Calculated properties

LaOBr(001) (P4/nmm)/Ti(0001) (P6₃/mmc) interface / r²SCAN+rVV10 (remark: this method missed its lab check) / film ε∞,zz (z along the surface normal): 4.26